Relaxed structures from a DFT study of gaseous TiCl4(py); name: tetrachloro(pyridine)titanium

They can include metastable forms and fragments. An ion may have rearranged or come apart. Learned potentials proposed many of the starting structures.

The neutral form of TiCl4(py) (5 C, 4 Cl, 5 H, 1 N and 1 Ti atoms, singlet), relaxed in ωB97X-D3(BJ):
16
pbc="F F F"
Ti 2.385 0.578 -0.872
Cl 4.448 0.904 -1.539
Cl 2.84 0.496 1.279
Cl 1.579 2.448 -1.702
Cl 2.068 -1.293 -1.988
C -0.849 0.922 -0.316
C -2.116 0.59 0.157
C -2.282 -0.601 0.858
C -1.167 -1.416 1.058
C 0.059 -1.007 0.552
N 0.219 0.141 -0.123
H -0.677 1.845 -0.869
H -2.954 1.265 -0.029
H -3.263 -0.892 1.243
H -1.24 -2.361 1.601
H 0.952 -1.619 0.688

The cation of TiCl4(py) (5 C, 4 Cl, 5 H, 1 N and 1 Ti atoms, charge +1, doublet), relaxed in ωB97X-D3(BJ):
16
pbc="F F F"
Ti -0.752 1.761 1.446
Cl -2.863 1.527 1.314
Cl -0.625 4.027 1.96
Cl -0.015 0.954 3.273
Cl 0.477 3.028 -0.067
C 1.097 -0.308 0.325
C 1.573 -1.344 -0.462
C 0.72 -1.915 -1.41
C -0.58 -1.425 -1.536
C -0.989 -0.386 -0.712
N -0.164 0.159 0.205
H 1.731 0.167 1.077
H 2.598 -1.695 -0.329
H 1.068 -2.735 -2.045
H -1.279 -1.84 -2.264
H -1.997 0.026 -0.776

The anion of TiCl4(py) (5 C, 4 Cl, 5 H, 1 N and 1 Ti atoms, charge -1, doublet), relaxed in ωB97X-D3(BJ):
16
pbc="F F F"
Ti 2.396 0.586 -0.862
Cl 4.61 1.093 -1.329
Cl 2.618 0.809 1.435
Cl 1.424 2.214 -2.212
Cl 2.328 -1.508 -1.864
C -0.811 0.946 -0.237
C -2.065 0.676 0.313
C -2.277 -0.559 0.922
C -1.225 -1.474 0.958
C -0.008 -1.116 0.383
N 0.193 0.069 -0.201
H -0.588 1.894 -0.732
H -2.855 1.429 0.257
H -3.248 -0.806 1.363
H -1.337 -2.456 1.424
H 0.846 -1.796 0.38

The neutral form of TiCl3(py) (5 C, 3 Cl, 5 H, 1 N and 1 Ti atoms, doublet), relaxed in ωB97X-D3(BJ):
15
pbc="F F F"
Ti -1.661 1.448 1.471
Cl -1.079 0.735 3.52
Cl -3.658 0.635 0.807
Cl -1.033 3.462 0.764
C -0.75 -0.306 -0.859
C 0.113 -1.035 -1.668
C 1.44 -1.188 -1.266
C 1.859 -0.603 -0.07
C 0.934 0.109 0.683
N -0.341 0.253 0.291
H -1.802 -0.157 -1.115
H -0.256 -1.476 -2.596
H 2.143 -1.758 -1.879
H 2.888 -0.698 0.282
H 1.202 0.578 1.633

The cation of TiCl3(py) (5 C, 3 Cl, 5 H, 1 N and 1 Ti atoms, charge +1, singlet), relaxed in ωB97X-D3(BJ):
15
pbc="F F F"
Ti -1.624 1.395 1.361
Cl -1.461 0.655 3.349
Cl -3.586 1.171 0.561
Cl -0.897 3.387 1.198
C -0.763 -0.447 -0.856
C 0.134 -1.203 -1.595
C 1.473 -1.238 -1.201
C 1.879 -0.513 -0.076
C 0.933 0.222 0.618
N -0.363 0.251 0.23
H -1.82 -0.384 -1.12
H -0.219 -1.757 -2.467
H 2.199 -1.828 -1.767
H 2.917 -0.515 0.262
H 1.198 0.806 1.504

The anion of TiCl3(py) (5 C, 3 Cl, 5 H, 1 N and 1 Ti atoms, charge -1, triplet), relaxed in ωB97X-D3(BJ):
15
pbc="F F F"
Ti -1.679 1.436 1.488
Cl -0.94 0.744 3.65
Cl -3.784 0.65 0.662
Cl -0.95 3.586 0.782
C -0.757 -0.328 -0.852
C 0.112 -1.038 -1.673
C 1.447 -1.186 -1.285
C 1.851 -0.613 -0.077
C 0.919 0.082 0.688
N -0.364 0.231 0.308
H -1.813 -0.19 -1.101
H -0.26 -1.471 -2.605
H 2.156 -1.737 -1.91
H 2.881 -0.701 0.278
H 1.182 0.536 1.647
